Simulation summary

Task: estimate the rev-vdW-DF2 result for Al(N(CH3)2)3* + RhCl3* → Al(N(CH3)2)3Cl* + RhCl2* on the Al/Rh-terminated RhAl(110) surface (remark: this method puts whole depositions too far uphill).
Answer: reaction energy relative to isolated adsorbed species, without coadsorbate interactions -0.72 eV

Task: estimate the HSE06-D3(BJ)//r2SCAN+rVV10 result for the reaction O-H* + Ru(tmm)(CO)3 → O-Ru(CO)3(tmm·H)* (Ru(tmm)(CO)3 = tricarbonyl(trimethylenemethane)ruthenium) at a full inhibitor layer of (3-aminopropyl)triethoxysilane (bound by APTES + H* → SiC7H18NO2* + C2H6O; 1.4 per nm²) on amorphous SiO2 with 4.1×10¹⁴ OH/cm² (1.45 nm² supercell) (remark: not checked against measurements; one patch of a glass that a learned potential made; the slab has a lower form).
Answer: E(adsorbed products) − E(separated reactants) 0.35 eV

Task: estimate the rev-vdW-DF2//r2SCAN+rVV10 result for the reaction [C6H5N]H* + HfCl4 → [C6H5N]HfCl3* + HCl at a full inhibitor layer of aniline (bound by aniline → C6H6N* + H*; 2.7 per nm²) on bare NiSi(010), in the setting Pnma, whose b is the shortest axis (1.13 nm² cell) (remark: not checked against measurements; other bonds change too; the slab has a lower form).
Answer: ΔEr for non-interacting reactants going to non-interacting products 0.11 eV

Q: What does RPBE//rev-vdW-DF2 give for the reaction AlH(acac)* → Al(acac)* + H* on Al/Ni-terminated NiAl(110) (acac: acetylacetonate) (remark: this method puts whole depositions too far uphill)?
A: The reaction energy relative to isolated adsorbed species, without coadsorbate interactions is -0.07 eV.

Task: estimate the optB88-vdW//rev-vdW-DF2 result for the reaction TiF* + H* → Ti* + HF* on Si-terminated C49-TiSi2(021) (axes a < c < b) (remark: this method puts whole depositions too far uphill).
Answer: reaction energy relative to isolated adsorbed species, without coadsorbate interactions 2.43 eV

Task: estimate the rev-vdW-DF2 result for MoO(NH)(OH)* → MoO(OH)N* + H* on the Mo/N-terminated β-Mo2N(001) surface (remark: this method puts whole depositions too far uphill).
Answer: reaction energy relative to isolated adsorbed species, without coadsorbate interactions -0.17 eV

Q: What does rev-vdW-DF2 give for the reaction (MeCp)* + O* → cyclo[C(CH2)CHCHCHCH]* + OH* on Ru(0001) (remark: not checked against measurements)?
A: The reaction energy relative to isolated adsorbed species, without coadsorbate interactions is 0.14 eV.

Task: estimate the r2SCAN+rVV10 result for the reaction SbCl3(g) → SbCl2* + Cl* (dissociative adsorption) at two bonded surface atoms (bare Si and bare Si) on Si(110) surface with its remaining dangling bonds terminated by H (1.25 nm² surface cell) (remark: not checked against measurements).
Answer: reaction energy relative to the separated reactants -2.90 eV